First-principles data

Q: What does PET-OMAD-S (machine-learned potential) give for CdMg2S2Se in R3m?
A: The volume per atom is 24.4 Å^3/atom.

Q: What does SevenNet-0 (machine-learned potential) give for Ni12AlP3 in P4/mmm?
A: The volume per atom is 10.6 Å^3/atom.